Crystal & Symmetry & System & Functional & Remark & Formation energy [eV] \\
\hline
tetragonal intermetallic Zr2Co2Al & P4/mbm, #127 & neutral cobalt-on-aluminum antisite defect, 30-atom cell, from the pure elements & r2SCAN+rVV10 & doubtful: it includes the strain energy of another functional's geometry & 0.53 \\